When phosphorus at the silicon position (PSi) in cubic antiperovskite Ca3SiO (1 in 7) is calculated with PBEsol, the substitution energy E_sub is -0.74 eV.

When Si substituting for Al in Heusler ScPd2Al (Fm-3m) (1 in 8) is calculated with r2SCAN, the DOS within ~0.4 eV of EF is 0.468 states/eV per atom.

When a neutral silver vacancy (VAg) in InMnAgTe3 (P1) (36-atom cell, from the pure elements) is calculated with r²SCAN+rVV10 (remark: doubtful: it includes the strain energy of another functional's geometry), the defect formation energy is 0.80 eV.

We ran HSE12s on arsenic at the silicon position (AsSi) in Ti5Si2Bi (Fmmm) (1 in 8) and found that its DOS within ~0.4 eV of EF is 0.686 states/eV per atom.

We ran evGW@r²SCAN on LiCu2TaSe3S (Cm) and found that its computed bandgap energy is 3.01 eV.

When a neutral Ge-on-Ni antisite (site 4 of 4) in Ni9Ge2As (P4/mmm) (48-atom cell, from the pure elements) is calculated with LDA (remark: doubtful: it includes the strain energy of another functional's geometry), the defect formation energy is 1.14 eV.

When molybdenum at the strontium position (MoSr) in tetragonal TiSrO3 (1 in 8) is calculated with PBEsol (remark: doubtful: the moment doesn't fit the electron count, so bands are partly filled on this k-mesh), the M_tot per cell is 3.299 μ_B and the maximum local spin moment is 1.758 μ_B.

When a neutral calcium vacancy (VCa) (site 2 of 2) in SnMnCa2Se4 (P2/m) (32-atom cell, from the pure elements) is calculated with r2SCAN, the defect formation energy is 4.66 eV.

When germanium at the silicon position (GeSi) (site 1 of 2) in CdMgSi2P4 (I-4) (1 in 8) is calculated with HSE06, the computed largest energy gap near the Fermi level is 2.106 eV and the computed E_LUMO − E_HOMO is 2.106 eV.

When Ga3InAs2Sb2 (Cmm2) is calculated with PBEsol, the K0 is 56 GPa.

When Zr6Al2P (P-62m) is calculated with AM05, the DOS within ~0.4 eV of EF is 1.030 states/eV per atom.

We ran SevenNet-0 (machine-learned potential) on a neutral Ga vacancy (13-fold site) in IrGa2 (P-62m) (27-atom cell, Ga-rich) and found that its defect formation energy is 1.00 eV.

When cadmium at the indium position (CdIn) in Al4InP5 (I-4m2) (1 in 5) is calculated with r2SCAN (remark: doubtful: the moment doesn't fit the electron count, so bands are partly filled on this k-mesh), the M_tot per cell is 0.834 μ_B and the maximum local spin moment is 0.066 μ_B.

When the GaIn4As2Sb3(100) surface (Imm2) (8.9 Å film) is calculated with r²SCAN+D3(BJ) (remark: doubtful: it includes the strain energy of another functional's geometry), the surface formation energy is 0.55 J m⁻².

We ran HSE06 on lead at the lithium position (PbLi) in BaLiBO3 (P21/c) (1 in 4) and found that its computed largest energy gap near the Fermi level is 2.682 eV, its computed E_LUMO − E_HOMO is 1.554 eV, its M_tot per cell is 1 μ_B and its maximum local spin moment is 0.144 μ_B.

When a neutral Zr-on-Ta antisite in ZrTiTa2Si8 (Amm2) (36-atom cell) is calculated with HSE12, the DOS within ~0.4 eV of EF is 0.302 states/eV per atom.